DFT results

formula	space group	case	theory	remark	result
Ta2AlC	P63/mmc	vacancy-mediated Ag diffusion, on Al's site, paired with a vacancy of Al	RPBE on r2SCAN geometries	not checked against measurements; activation energies built on it missed their lab check	Em in the (001) plane 0.64 eV; highest saddle-point energy for solute jumps, relative to the most stable solute–vacancy pair 0.58 eV
diffusion of the pair of substitutional Mn and a vacancy on Ni sites in bulk CsCl-type NiAl	-	-	r²SCAN	not checked against measurements	activation energy for migration 2.85 eV
zincblende carborundum	-	diffusion of interstitial vanadium, path: the lowest for long-range travel, charge +2	GGA-PBEsol	a change of spin could lower the barrier; not checked against measurements	migration energy barrier 3.08 eV
diffusion of the interstitial C along the Σ5 (310)[001] symmetric tilt grain boundary in θ-CuAl2	-	-	GGA-PBEsol	not checked against measurements; some host atoms leave their sites in the lowest form	diffusion barrier along [001] 0.50 eV; diffusion barrier along [1-30] 1.91 eV; migration barrier along the easiest direction, referenced to bulk -0.22 eV; migration barrier in the easiest direction minus the bulk's, plus the segregation energy -0.49 eV
Ru2Al3	I4/mmm	vacancy-mediated Ca diffusion, on Al's site, paired with a vacancy of Al	RPBE on r2SCAN geometries	not checked against measurements; an upper bound; activation energies built on it missed their lab check	Em in the (001) plane 1.53 eV; upper-bound activation energy for migration in three dimensions 3.52 eV; highest saddle-point energy for solute jumps, relative to the most stable solute–vacancy pair 0.29 eV
MoSi2 (moly disilicide)	I4/mmm	vacancy-mediated Os diffusion, on Mo's site, paired with a vacancy of Mo	RPBE on r2SCAN geometries	not checked against measurements; an upper bound; activation energies built on it missed their lab check	Em in the (001) plane 5.88 eV; upper-bound activation energy for migration in three dimensions 7.92 eV; highest saddle-point energy for solute jumps, relative to the most stable solute–vacancy pair 5.21 eV
diffusion of the pair of substitutional P and a vacancy on Ni sites along the coincidence interface of NiAl(110) with Si-terminated 3C-SiC(111)	-	matched at 10:14 surface cells, rotated by 10.9°, SiC strained by 1.4% and -0.6%	RPBE	the same calculation in r2SCAN missed its lab check; an idealized interface; a path might leave an antisite behind	diffusion barrier along [1-10] 2.56 eV; migration barrier along the easiest direction, referenced to bulk 0.74 eV; migration barrier in the easiest direction minus the bulk's, plus the segregation energy -0.86 eV
Ti3SiC2 (titanium carbosilicide)	P63/mmc	vacancy-mediated Fe diffusion, on Si's site, paired with a vacancy of Si	PBEsol on r2SCAN geometries	not checked against measurements; a lower path may be missing; activation energies built on it missed their lab check	Em in the (001) plane 0.93 eV; highest saddle-point energy for solute jumps, relative to the most stable solute–vacancy pair 0.56 eV
NbC (columbium carbide)	Fm-3m	vacancy-mediated In diffusion, on C's site, paired with a vacancy of C	r²SCAN	not checked against measurements; activation energies built on it missed their lab check	activation energy for migration in three dimensions 2.75 eV; highest saddle-point energy for solute jumps, relative to the most stable solute–vacancy pair 2.29 eV
cubic scandium sesquioxide	-	diffusion of interstitial Co, path: the lowest for long-range travel, charge +1	r²SCAN	not checked against measurements	migration energy barrier 1.51 eV; volume of migration, defined as +∂Em/∂p 4.2 Å3
TaN (tantalum(III) nitride)	P-6m2	vacancy-mediated Li diffusion, on Ta's site, paired with a vacancy of Ta	optB86b-vdW on r2SCAN geometries	not checked against measurements; a structure wasn't relaxed in its final electronic state; activation energies built on it missed their lab check	Em in the (001) plane 2.86 eV; upper-bound activation energy for migration in three dimensions 4.53 eV; highest saddle-point energy for solute jumps, relative to the most stable solute–vacancy pair 0.53 eV
IrO2 (iridium(IV) oxide)	P42/mnm	vacancy-mediated Fe diffusion, on Ir's site, paired with a vacancy of Ir	r²SCAN	not checked against measurements; a saddle isn't fully relaxed; a lower path may be missing; activation energies built on it missed their lab check	activation energy for migration in three dimensions 4.91 eV; highest saddle-point energy for solute jumps, relative to the most stable solute–vacancy pair 2.45 eV
Mo2C (molybdenum hemicarbide)	Pbcn	vacancy-mediated Mn diffusion, on Mo's site, paired with a vacancy of Mo, axes a < c < b	r²SCAN	not checked against measurements; a lower path may be missing; activation energies built on it missed their lab check	diffusion barrier along [100] 2.58 eV; upper bound on Em for in-plane migration in (010) 2.70 eV; upper-bound activation energy for migration in three dimensions 2.73 eV; highest saddle-point energy for solute jumps, relative to the most stable solute–vacancy pair 1.77 eV
Nb4N3	I4/mmm	vacancy-mediated Cr diffusion, on Nb's site, paired with a vacancy of Nb	optB86b-vdW on r2SCAN geometries	not checked against measurements; activation energies built on it missed their lab check	Em in the (001) plane 3.09 eV; upper-bound activation energy for migration in three dimensions 3.95 eV; highest saddle-point energy for solute jumps, relative to the most stable solute–vacancy pair 1.90 eV
diffusion of the pair of substitutional Mg and a vacancy on Al sites in bulk Al3Sc	-	-	r²SCAN	this method missed its lab check	activation energy for migration 1.09 eV
Ag (metallic silver)	Fm-3m	vacancy-mediated Rh diffusion, on Ag's site, paired with a vacancy of Ag	optB86b-vdW on r2SCAN geometries	not checked against measurements	activation energy for migration in three dimensions 1.27 eV; highest saddle-point energy for solute jumps, relative to the most stable solute–vacancy pair 1.27 eV; binding energy of the solute–vacancy pair (positive values mean binding) 0.01 eV
TiTaN2	I41/amd	Be migration by the interstitial mechanism, an ordered alloy	r²SCAN	not checked against measurements	diffusion barrier along [100] 1.78 eV; activation energy for migration in three dimensions 1.81 eV; solution energy at the highest saddle point, relative to bulk Be 5.41 eV
ZrSi2	Cmcm	Mg migration by the interstitial mechanism, axes c < a < b	PBEsol on r2SCAN geometries	not checked against measurements	Em in the (010) plane 1.12 eV; activation energy for migration in three dimensions 1.67 eV; solution energy at the highest saddle point, relative to bulk Mg 4.57 eV
PtAl2 (platinum dialuminide)	Fm-3m	vacancy-mediated Zn diffusion, on Al's site, paired with a vacancy of Al	RPBE on r2SCAN geometries	not checked against measurements; activation energies built on it missed their lab check	activation energy for migration in three dimensions 0.89 eV; highest saddle-point energy for solute jumps, relative to the most stable solute–vacancy pair 0.56 eV
Mo3Si	Pm-3n	Zn migration by the vacancy mechanism, on Mo's site, paired with a vacancy of Mo	optB86b-vdW on r2SCAN geometries	not checked against measurements; an upper bound; activation energies built on it missed their lab check	activation energy for migration in three dimensions 2.39 eV; highest saddle-point energy for solute jumps, relative to the most stable solute–vacancy pair 1.04 eV
diffusion of the pair of substitutional As and a vacancy on Si sites in bulk C54 TiSi2	-	-	r²SCAN	this method missed its lab check	activation energy for migration 0.70 eV
W2C (tungsten hemicarbide)	P-31m	vacancy-mediated In diffusion, on W's site, paired with a vacancy of W	RPBE on r2SCAN geometries	not checked against measurements; activation energies built on it missed their lab check	Em in the (001) plane 3.60 eV; upper-bound activation energy for migration in three dimensions 3.87 eV; highest saddle-point energy for solute jumps, relative to the most stable solute–vacancy pair 3.60 eV
V2AlC (vanadium aluminium carbide)	P63/mmc	diffusion of interstitial Sn	PBEsol on r2SCAN geometries	not checked against measurements	Em in the (001) plane 1.35 eV; upper-bound activation energy for migration in three dimensions 8.00 eV; solution energy at the highest saddle point, relative to bulk Sn 5.41 eV
ScAl	Pm-3m	Pt migration by the vacancy mechanism, on Al's site, paired with a vacancy of Al	RPBE on r2SCAN geometries	not checked against measurements; the whole cell distorts, so it may depend on the cell's size; an upper bound; activation energies built on it missed their lab check	activation energy for migration in three dimensions 2.49 eV; highest saddle-point energy for solute jumps, relative to the most stable solute–vacancy pair 2.05 eV